First-principles data

interstitial N at the asymmetric 70° grain boundary (10 -6 -4 1)/(8 -6 -2 -9) in hcp Ru, site ranked 1 of 130 from the most stable by a learned potential, 0.99 solute atoms per nm²
functional: r2SCAN meta-GGA
remark: not checked against measurements
segregation energy from its most stable site in bulk Ru (negative if bound): -2.23 eV